rev-vdW-DF2//r2SCAN+rVV10 gives the reaction PH3(g) → PH2* + H* (dissociative adsorption) at the two atoms of one dimer (bare Si and bare Si) on clean Si(001)-2x1 with its in-plane lattice constant changed by +1.5% (cell cross-section 2.44 nm² parallel to the surface) (remark: not checked against measurements) an E_ads before reaction (negative = bound) of -1.14 eV and a reaction energy relative to the separated reactants of -2.18 eV.